First-principles data

r2SCAN run on Mo5CrN6 (space group C2/m) finished: average of the 6 shortest interatomic distances from the Mo site = 2.188 Å
TM run on Tl2SeCl4Br2 (space group #139), biaxial ε∥ = +3%, (001) plane finished: computed minimum direct band gap = 2.529 eV
HSE06 run on CdZn7O8 (space group #156) finished: computed minimum direct band gap = 1.738 eV
optB86b-vdW run on NiPdIn2 (space group #25) finished: DOS within ~0.4 eV of EF = 0.419 states/eV per atom